Simulation summary

Crystal	Symmetry	Theory	Volume [Å³ per atom]
orthorhombic Mg2Pb3S3Se2	Imm2, no. 44	DFT-r2SCAN	24.4